Simulation summary

crystal & system & theory & remark & result \\
\hline
amorphous hydrogenated silicon carbonitride (a-SiCN:H) containing 21 at.% hydrogen (Si$_{46}$N$_{32}$C$_{26}$H$_{28}$ model) & reaction Si-H + H2O → Si-OH + H2 of one molecule with one Si-H bond, r(Si–H) = 1.49 Å, one bond selected for low E$_{TS}$, attacked Si CN = 1 (H) + 1 (N) + 2 (C), leaving H CN = 1 (Si) & r2SCAN+rVV10 & this method missed its lab check on reaction energies; the glass is a bond-switching model; this glass's gap and easiest reactions may be those of defects & Gibbs free energy of reaction at 25 °C with the byproduct released to the gas phase and each gas at 1 bar -1.07 eV; Gibbs free energy of reaction at 400 °C with the byproduct released to the gas phase and each gas at 1 bar -0.96 eV; Gibbs free energy of reaction at 900 °C with the byproduct released to the gas phase and each gas at 1 bar -0.86 eV \\
amorphous silicon oxycarbide with 9% C and no H (modelled as Si42C10O64) & reaction Si-O + NH3 → Si-NH2 + H-O of one molecule with one Si-O bond, at one 1.61 Å bond picked as typical, with the attacked Si bonded to 4 O, and the leaving O to 2 Si at an angle of 122° to the bond & r2SCAN+rVV10 & this method missed its lab check on reaction energies; the glass is a bond-switching model; other bonds change too & Gibbs free energy of reaction at 25 °C with each gas at 1 bar 1.49 eV; Gibbs free energy of reaction at 400 °C with each gas at 1 bar 2.10 eV; Gibbs free energy of reaction at 900 °C with each gas at 1 bar 2.86 eV \\
amorphous SiN:H containing 20 at.% hydrogen (modeled as Si$_{44}$N$_{62}$H$_{26}$) & reaction Si-H + HF → Si-F + H2 of one molecule with one Si-H bond, one representative 1.49 Å bond, attacked Si coordinated by 1 H and 3 N, leaving H by 1 Si & r2SCAN+rVV10 & this method missed its lab check on reaction energies; the glass is a bond-switching model & Gibbs free energy of reaction at 25 °C with the byproduct released to the gas phase and each gas at 1 bar -1.62 eV; Gibbs free energy of reaction at 400 °C with the byproduct released to the gas phase and each gas at 1 bar -1.54 eV; Gibbs free energy of reaction at 900 °C with the byproduct released to the gas phase and each gas at 1 bar -1.46 eV \\
Si$_{2}$N$_{2}$O glass & reaction Si-O + NH3 → Si-NH2 + H-O of one molecule with one Si-O bond, at a typical Si–O–Si linkage of 122°, breaking bond 1.61 Å, target Si bonded to 3 O and 1 N, leaving O to 2 Si & r2SCAN+rVV10 & this method missed its lab check on reaction energies; a learned potential made the glass; other bonds change too; the attacked bond doesn't fully break & Gibbs free energy of reaction at 25 °C with each gas at 1 bar 2.50 eV; Gibbs free energy of reaction at 400 °C with each gas at 1 bar 3.17 eV; Gibbs free energy of reaction at 900 °C with each gas at 1 bar 4.01 eV \\
borophosphosilicate glass (BPSG) with 3 B and 2 P atoms per 14 Si atoms (Si$_{28}$B$_{6}$P$_{4}$O$_{75}$ cell) & reaction Si-O + H2 → Si-H + H-O of one molecule with one Si-O bond, for one 1.61 Å Si–O bond chosen for its low-energy transition state, attacked Si coordinated by 4 O, leaving O by 2 Si, Si–O–Si angle 149° & r2SCAN+rVV10 & this method missed its lab check on reaction energies; the glass is a bond-switching model & Gibbs free energy of reaction at 25 °C with each gas at 1 bar 1.47 eV; Gibbs free energy of reaction at 400 °C with each gas at 1 bar 1.97 eV; Gibbs free energy of reaction at 900 °C with each gas at 1 bar 2.63 eV \\
As$_{2}$Se$_{3}$ glass & reaction As-As + H2O → As-OH + H-As of one molecule with one As-As bond, at one 2.57 Å bond picked for a low transition state and for a low product, with the attacked As bonded to 2 Se and 1 As, and the leaving As to 2 Se and 1 As at angles of 97° and 98° to the bond & r2SCAN+rVV10 & this method missed its lab check on reaction energies; a learned potential made the glass & Gibbs free energy of reaction at 25 °C with each gas at 1 bar 0.71 eV; Gibbs free energy of reaction at 400 °C with each gas at 1 bar 1.31 eV; Gibbs free energy of reaction at 900 °C with each gas at 1 bar 2.06 eV \\
Al$_{2}$O$_{3}$ glass & reaction Al-O + CH3OH → Al-OCH3 + H-O of one molecule with one Al-O bond, one representative bond of length 1.91 Å between the attacked Al (bound to 5 O) and the departing O (bound to 4 Al, at 91°, 92° and 156° to the bond) & r2SCAN+rVV10 & this method missed its lab check on reaction energies; a learned potential made the glass; other bonds change too; the search is unsure in glasses with a metal; the attacked bond doesn't fully break; includes a lasting rearrangement of the glass & Gibbs free energy of reaction at 25 °C with each gas at 1 bar 4.09 eV; Gibbs free energy of reaction at 400 °C with each gas at 1 bar 4.88 eV; Gibbs free energy of reaction at 900 °C with each gas at 1 bar 5.90 eV \\
organosilicate glass (SiCOH) with CH3/Si = 1/3 (Si$_{30}$C$_{10}$O$_{55}$H$_{30}$ model) & reaction Si-O + H2O → Si-OH + H-O of one molecule with one Si-O bond, a single typical 1.6 Å bond between the attacked Si (bound to 4 O) and the leaving O (bound to 2 Si, bond angle 145°) & r2SCAN+rVV10 & this method missed its lab check on reaction energies; the glass is a bond-switching model & Gibbs free energy of reaction at 25 °C with each gas at 1 bar 0.81 eV; Gibbs free energy of reaction at 400 °C with each gas at 1 bar 1.43 eV; Gibbs free energy of reaction at 900 °C with each gas at 1 bar 2.22 eV \\